compound & space group & system & theory & remark & result \\
\hline
BeCdHgSe$_{3}$ & P3m1 & - & r2SCAN meta-GGA & - & bulk elastic modulus 55 GPa \\
BiSbSe$_{3}$ & - & sheet, +2.4% biaxial strain in its plane & PET-MAD-S 1.6+D3(BJ) (machine-learned potential) & - & total energy per atom referenced to zero strain 7.521 meV per atom; mean normal membrane stress (tension positive) 1.678 N/m \\
WTi$_{4}$C$_{5}$ & R$\bar{3}$m & +3% biaxial strain in the (10-10) plane, other dimensions held & DFT (PBE) & - & electronic density of states near the Fermi level (within about 0.2 eV) 0.250 states/eV per atom; total energy per atom referenced to zero strain 35.45 meV per atom; avg. in-plane stress (+ = tension) 17.41 GPa \\
Al & Im-3m & - & EAM (force field) & doubtful: the cell is unstable against strain in DFT & elastic stiffness c11 70.20 GPa; elastic stiffness c12 72.54 GPa; elastic stiffness c44 29.96 GPa \\